Task: estimate the revPBE+D3(BJ) result for PbZnSe2 (No. 166) (-2.4% biaxial strain in the (0001) plane) (remark: doubtful: the pseudopotential, basis or grid may have caused an error).
Answer: lowest ω_opt(Γ) (< 0 if imaginary) -87.38 1/cm